First-principles data

According to r²SCAN, the (111) surface of LiPdAl2 [Fm-3m] has a work function of 3.37 eV. At the GGA-PBEsol level, the rhombohedral Zr4O (10-11) surface [R-3, rhombohedral] shows a work function of 3.32 eV. According to r²SCAN, the orthorhombic Nb5Ga13 (010) surface [Cmmm, orthorhombic] has a work function of 4.28 eV. According to r²SCAN, the monoclinic Hf2CoSi2 (11-2) surface [C2/m, monoclinic] has a work function of 4.31 eV. According to r²SCAN, the (100) surface of Fe7Al3 [C2/m] has a work function of 4.11 eV. At the r²SCAN level, the L12 Pd3Sn (110) surface [Pm-3m, cubic] shows a work function of 4.60 eV. At the r²SCAN level, the orthorhombic CaPtCd2 (130) surface [Cmcm, orthorhombic] shows a work function of 3.63 eV. According to r2SCAN+rVV10, the rhombohedral Y2AsO (10-17) surface [R-3m, rhombohedral] has a work function of 2.89 eV. According to r2SCAN+rVV10, the (103) surface of Zr2Si [I4/mcm] has a work function of 3.68 eV. According to r2SCAN+rVV10, the orthorhombic Bi3GeSe6 (110) surface [Cmc21, orthorhombic] has a work function of 4.34 eV. According to GGA-PBEsol, the cubic MgHfIr2 (331) surface [Fm-3m, cubic] has a work function of 4.20 eV. At the r2SCAN+rVV10 level, the (10-10) surface of Y5Sb3 [P63/mcm] shows a work function of 3.76 eV. According to r²SCAN, the orthorhombic Hf3SiC (010) surface [Cmcm, orthorhombic] has a work function of 4.82 eV. At the r2SCAN+rVV10 level, the monoclinic NaSn2Se3 (010) surface [C2/m, monoclinic] shows a work function of 4.15 eV. At the r²SCAN level, the B33 HfPt (131) surface [Cmcm, orthorhombic] shows a work function of 3.81 eV. According to r²SCAN, the rhombohedral La2O (01-12) surface [R-3m, rhombohedral] has a work function of 3.06 eV. At the GGA-PBEsol level, the (10-12) surface of Zr3Ti2Si3 [P63/mcm] shows a work function of 3.96 eV. According to r²SCAN, the (102) surface of AgCu2SbTe4 [I-42m] has a work function of 5.18 eV. At the r²SCAN level, the (111) surface of Y3Si2 [P4/mbm] shows a work function of 3.68 eV. According to r²SCAN, the tetragonal Ho5ZnIn4 (215) surface [P4/mmm, tetragonal] has a work function of 3.43 eV. At the GGA-PBEsol level, the rhombohedral Hf2Nb2C3 (10-14) surface [R-3m, rhombohedral] shows a work function of 3.42 eV. At the r²SCAN level, the (001) surface of Co3B [Pnma] shows a work function of 4.74 eV. According to GGA-PBEsol, the hexagonal Cu2ZrSn (10-13) surface [P63/mmc, hexagonal] has a work function of 4.16 eV. At the r²SCAN level, the trigonal Ti6C (11-21) surface [P-31m, trigonal] shows a work function of 3.94 eV. At the r²SCAN level, the rhombohedral Ba12CaAu7 (11-20) surface [R-3, rhombohedral] shows a work function of 2.31 eV. According to r²SCAN, the (151) surface of Pr2Sn3Bi [Cmmm] has a work function of 3.50 eV. According to r²SCAN, the tetragonal ZrSiPo (001) surface [P4/nmm, tetragonal] has a work function of 4.58 eV. At the r²SCAN level, the (10-11) facet of trigonal dititanium nitride (Ti2N) [P-31m, trigonal] shows a work function of 2.96 eV. At the r²SCAN level, the antiperovskite Ce3AlN (111) surface shows a work function of 3.24 eV. According to r²SCAN, the orthorhombic MoRhP (100) surface [Pnma, orthorhombic] has a work function of 4.84 eV. According to r²SCAN, the tetragonal La2Bi (110) surface [I4/mmm, tetragonal] has a work function of 3.12 eV. According to r2SCAN+rVV10, the (111) surface of TiRhCu2 [I4/mmm] has a work function of 4.56 eV.